| compound | symmetry | method | formation energy per atom [eV atom⁻¹] |
|---|---|---|---|
| V6Mo5In | Immm, no. 71 | HSE06 | -0.09 |
| Sr2UCoO6 | Fm-3m, no. 225 | r2SCAN | -2.86 |